| formula | space group | system | method | result |
|---|---|---|---|---|
| tetragonal ReAlGe | I4mm | - | r2SCAN meta-GGA | magnetic moment 0.00 μB per atom |
| monoclinic LiGaH4 | Cc | spin-unpolarized | r2SCAN meta-GGA | bulk modulus 5 GPa |